DFT results

When Al-terminated θ-CuAl2(100) with a flat, clean surface (cut with its top layer 1.09 Å above the next (Al) layer, 115 Å² surface cell) is calculated with LAK + Boltzmann transport (remark: the same calculation in r2SCAN missed its lab check on pure metals; the bare face reconstructs in this cell), the diffuseness 1 - p of electron scattering (share of drift momentum lost, 0 if specular) is 0.481, the added resistivity times thickness per surface of a thick film (averaged over current directions) is 7.16 μΩ cm nm, the added resistivity times thickness per surface of a thick film (current along [001]) is 5.88 μΩ cm nm, the added resistivity times thickness per surface of a thick film (current along [010]) is 8.44 μΩ cm nm, the diffuseness 1 - p of electron scattering (share of drift momentum lost, 0 if specular) (before relaxation) is 0.370 and the added resistivity times thickness per surface of a thick film (if it were fully diffuse) is 14.87 μΩ cm nm. When fcc Rh(100) with a single Ru adatom per supercell (116 Å² surface cell) is calculated with LAK + Boltzmann transport (remark: the same calculation in r2SCAN missed its lab check; a lower electronic state was found but not used), the diffuseness 1 - p of electron scattering (share of drift momentum lost, 0 if specular) is 0.670, the added resistivity times thickness per surface of a thick film is 4.42 μΩ cm nm, the diffuse-scattering cross-section per defect is 26.6 Å² and the rise in resistivity times thickness over the clean surface's, scaled to one defect per nm² is 1.76 μΩ cm nm. We ran PBEsol + Boltzmann transport on Hf₂Si(110)-Hf (CuAl₂ prototype), flat clean surface (cut with its top layer 0.87 Å above the next (Si) layer, primitive surface cell) (remark: the same calculation in r2SCAN missed its lab check on pure metals) and found that its diffuseness 1 - p of electron scattering (share of drift momentum lost, 0 if specular) is 0.270, its added resistivity times thickness per surface of a thick film (averaged over current directions) is 8.47 μΩ cm nm, its added resistivity times thickness per surface of a thick film (current along [001]) is 4.89 μΩ cm nm, its added resistivity times thickness per surface of a thick film (current along [1-10]) is 12.06 μΩ cm nm, its diffuseness 1 - p of electron scattering (share of drift momentum lost, 0 if specular) (before relaxation) is 0.243 and its added resistivity times thickness per surface of a thick film (if it were fully diffuse) is 31.39 μΩ cm nm. When clean, atomically flat fcc Ir(110) (primitive surface cell) is calculated with PBEsol + Boltzmann transport (remark: the same calculation in r2SCAN missed its lab check), the diffuseness 1 - p of electron scattering (share of drift momentum lost, 0 if specular) is 0.483, the added resistivity times thickness per surface of a thick film (averaged over current directions) is 3.35 μΩ cm nm, the added resistivity times thickness per surface of a thick film (current along [1-10]) is 2.45 μΩ cm nm, the added resistivity times thickness per surface of a thick film (current along [001]) is 4.25 μΩ cm nm, the diffuseness 1 - p of electron scattering (share of drift momentum lost, 0 if specular) (before relaxation) is 0.456 and the added resistivity times thickness per surface of a thick film (if it were fully diffuse) is 6.94 μΩ cm nm. When Si-terminated CaF2-type NiSi₂(111) with a single Al atom adsorbed per surface supercell (cut with its top layer 0.78 Å above the next (Ni) layer, 151 Å² surface cell) is calculated with LAK + Boltzmann transport (remark: the same calculation in r2SCAN missed its lab check on pure metals), the diffuseness 1 - p of electron scattering (share of drift momentum lost, 0 if specular) is 0.567, the added resistivity times thickness per surface of a thick film is 17.77 μΩ cm nm, the diffuse-scattering cross-section per defect is 8.6 Å² and the rise in resistivity times thickness over the clean surface's, scaled to one defect per nm² is 2.69 μΩ cm nm. We ran PBEsol + Boltzmann transport on C54 TiSi2(001) with one adsorbed Ru atom per cell (157 Å² surface cell, with a the shortest axis and c the longest) (remark: the same calculation in r2SCAN missed its lab check on pure metals; the bare face reconstructs in this cell; includes a change of the whole surface's reconstruction) and found that its diffuseness 1 - p of electron scattering (share of drift momentum lost, 0 if specular) is 0.767, its added resistivity times thickness per surface of a thick film (averaged over current directions) is 12.65 μΩ cm nm, its added resistivity times thickness per surface of a thick film (current along [100]) is 13.75 μΩ cm nm, its added resistivity times thickness per surface of a thick film (current along [010]) is 11.55 μΩ cm nm, its diffuse-scattering cross-section per defect is 81.9 Å² and its rise in resistivity times thickness over the clean surface's, scaled to one defect per nm² is 13.51 μΩ cm nm. When RuAl(110) (CsCl prototype) with randomly placed, subsequently annealed O atoms at an areal density of 4.0 per nm² (mean of 2 samples, 101 Å² surface cell) is calculated with r2SCAN + Boltzmann transport (remark: this method missed its lab check on pure metals), the diffuseness 1 - p of electron scattering (share of drift momentum lost, 0 if specular) is 0.746, the added resistivity times thickness per surface of a thick film (averaged over current directions) is 8.14 μΩ cm nm, the added resistivity times thickness per surface of a thick film (current along [001]) is 4.06 μΩ cm nm and the added resistivity times thickness per surface of a thick film (current along [1-10]) is 12.22 μΩ cm nm. We ran LAK + Boltzmann transport on I4/mmm Pt2Si(112) with 8.1 O atoms per nm², deposited at random and annealed (mean of 2 samples, 137 Å² surface cell) (remark: the same calculation in r2SCAN missed its lab check on pure metals) and found that its diffuseness 1 - p of electron scattering (share of drift momentum lost, 0 if specular) is 0.943, its added resistivity times thickness per surface of a thick film (averaged over current directions) is 28.25 μΩ cm nm, its added resistivity times thickness per surface of a thick film (current along [11-1]) is 24.64 μΩ cm nm and its added resistivity times thickness per surface of a thick film (current along [1-10]) is 31.82 μΩ cm nm. When N/Cu(110) (fcc Cu) at 7.4 N atoms/nm² after random deposition and annealing (mean of 2 samples, 108 Å² surface cell) is calculated with r2SCAN + Boltzmann transport (remark: this method missed its lab check), the diffuseness 1 - p of electron scattering (share of drift momentum lost, 0 if specular) is 0.852, the added resistivity times thickness per surface of a thick film (averaged over current directions) is 11.21 μΩ cm nm, the added resistivity times thickness per surface of a thick film (current along [1-10]) is 11.96 μΩ cm nm and the added resistivity times thickness per surface of a thick film (current along [001]) is 10.45 μΩ cm nm. When MnP-type PtSi(010) with a thin melt-quenched TiN cap (layer of 43 atoms per nm², mean of 2 samples, 134 Å² surface cell) is calculated with PBEsol + SOC + Boltzmann transport (remark: the same calculation in r2SCAN missed its lab check on pure metals; a learned potential made the layer; so thin a layer can crystallize, which makes the result depend on the cell), the diffuseness 1 - p of electron scattering (share of drift momentum lost, 0 if specular) is 0.771, the added resistivity times thickness per surface of a thick film (averaged over current directions) is 21.39 μΩ cm nm, the added resistivity times thickness per surface of a thick film (current along [100]) is 20.18 μΩ cm nm and the added resistivity times thickness per surface of a thick film (current along [001]) is 22.59 μΩ cm nm. When F adatom on CsCl-type NiAl(110), one per surface cell (93 Å² surface cell) is calculated with LAK + Boltzmann transport (remark: the same calculation in r2SCAN missed its lab check on pure metals), the diffuseness 1 - p of electron scattering (share of drift momentum lost, 0 if specular) is 0.282, the added resistivity times thickness per surface of a thick film (averaged over current directions) is 3.93 μΩ cm nm, the added resistivity times thickness per surface of a thick film (current along [001]) is 2.97 μΩ cm nm, the added resistivity times thickness per surface of a thick film (current along [1-10]) is 4.88 μΩ cm nm, the diffuse-scattering cross-section per defect is 5.2 Å² and the rise in resistivity times thickness over the clean surface's, scaled to one defect per nm² is 0.73 μΩ cm nm. When Pd/Si-terminated Fe2P-type Pd2Si(0001) with one adsorbed Cl atom per cell (cut with its top layer 1.75 Å above the next (Pd/Si) layer, termination variant 1, 145 Å² surface cell) is calculated with r2SCAN + Boltzmann transport (remark: this method missed its lab check on pure metals), the diffuseness 1 - p of electron scattering (share of drift momentum lost, 0 if specular) is 0.303, the added resistivity times thickness per surface of a thick film is 15.13 μΩ cm nm, the diffuse-scattering cross-section per defect is 35.2 Å² and the rise in resistivity times thickness over the clean surface's, scaled to one defect per nm² is 17.53 μΩ cm nm.